Formula & System & Functional & Remark & Result \\
\hline
bare Si(100) in the p(2×2) buckled-dimer reconstruction & surface Si atom (bonded to 3 Si, and to Mo of the adsorbate; 0.1 Å below the adsorbate-free surface's top heavy atom) beside reacted Mo(CO)6 (split into C5MoO5 (on Si) and CO (on Si)), coverage 0.85 × 10¹⁴ cm⁻² & r2SCAN ΔSCF on r2SCAN+rVV10 geometries & its lab check passed, but had no case like this; other products may be lower & Si 2p3/2 binding energy (referenced to the vacuum level of the adsorbate-free surface, calibrated to one measured line) 104.46 eV; ΔBE(Si 2p3/2) vs. the substrate peak 0.22 eV; Si 2p3/2 BE shift from the substrate line (initial-state part only) 0.28 eV; Si 2p3/2 final-state shift vs. the substrate line -0.06 eV \\
bare Ru(0001) & Si atom (bonded to 3 Ru of the surface) of the adsorbed product of the step SiH2Cl* → SiH2* + Cl* (earlier: SiH2Cl2 dissociates at its bond to Cl), coverage 0.99 per nm² & RPBE ΔSCF on r2SCAN+rVV10 geometries & its lab check passed, but had no case like this; two H had left the Si atom beforehand, which the equation doesn't show; the product may have lower forms & Fermi-referenced Si 2p3/2 XPS binding energy calibrated to a single measured peak 98.47 eV \\
amorphous Al$_2$O$_3$ with 7.2 OH groups/nm² & Si atom (bonded to 4 I, and to O of the surface) of intact adsorbed SiI4, coverage 0.90 × 10¹⁴ cm⁻² & PBEsol ΔSCF on r2SCAN+rVV10 geometries & its lab check passed, but had no case like this; one small patch, and a learned potential made the glass; the surface is metastable, as it has a lower form; at best metastable, as a reacted form is lower & Si 2p3/2 binding energy (referenced to the vacuum level of the adsorbate-free surface, calibrated to one measured line) 106.96 eV \\
SiO$_2$ (amorphous, Si-CH$_3$ coverage 4.1 nm⁻²) & surface Si atom (bonded to 3 O, and to C of the adsorbate; 1.9 Å below the adsorbate-free surface's top heavy atom) beside reacted 3-hexyne (turned into C7H13 (with CH3 from the slab, on Si)), coverage 0.69 × 10¹⁴ cm⁻² & HSE06 ΔSCF on r2SCAN+rVV10 geometries & its lab check passed, but had no case like this; one small patch, and a learned potential made the glass; other products may be lower & Si 2p3/2 binding energy (referenced to the vacuum level of the adsorbate-free surface, calibrated to one measured line) 107.25 eV; ΔBE(Si 2p3/2) vs. the substrate peak -0.85 eV \\
bare monoclinic HfO2(-111) & Si atom (bonded to 4 Cl, and to O of the surface) of intact adsorbed SiCl4, coverage 0.76 per nm² & r2SCAN ΔSCF on r2SCAN+rVV10 geometries & its lab check passed, but had no case like this; at best metastable, as a reacted form is lower & Si 2p3/2 binding energy (referenced to the vacuum level of the adsorbate-free surface, calibrated to one measured line) 108.35 eV \\
clean CoSi$_2$(111) surface with Si–Co–Si trilayer termination & Si atom (bonded to 3 H and N) of intact adsorbed SiH3(NEt2), coverage 0.91 × 10¹⁴ cm⁻² & RPBE ΔSCF on r2SCAN+rVV10 geometries & its lab check passed, but had no case like this; at best metastable, as a reacted form is lower & Fermi-referenced Si 2p3/2 XPS binding energy calibrated to a single measured peak 101.18 eV; ΔBE(Si 2p3/2) vs. the substrate peak 1.68 eV \\
clean NiSi(010) (Pnma setting, b the shortest axis) & surface Si atom (bonded to 4 Ni and Si, and to Al of the adsorbate; 0.1 Å above the adsorbate-free surface's top heavy atom; one of 2 alike) beside reacted AlHMe2 (split into CH4Al (on Ni and Si) and CH3 (on Si)), coverage 0.89 × 10¹⁴ cm⁻² & RPBE ΔSCF on r2SCAN+rVV10 geometries & its lab check passed, but had no case like this; the thin slab distorts; the surface is metastable, as it has a lower form; other products may be lower & Fermi-referenced Si 2p3/2 XPS binding energy calibrated to a single measured peak 98.87 eV; ΔBE(Si 2p3/2) vs. the substrate peak -0.81 eV \\
bare β-Si3N4(0001) & surface Si atom (bonded to 3 N, and to Ru of the adsorbate; 0.1 Å below the adsorbate-free surface's top heavy atom) beside intact adsorbed RuCp2, coverage 0.67 per nm² & PBEsol ΔSCF on r2SCAN+rVV10 geometries & its lab check passed, but had no case like this; the surface is metastable, as it has a lower form; partly dissociated, with a bond stretched by over 18% & Si 2p3/2 binding energy (referenced to the vacuum level of the adsorbate-free surface, calibrated to one measured line) 107.04 eV; ΔBE(Si 2p3/2) vs. the substrate peak 0.31 eV \\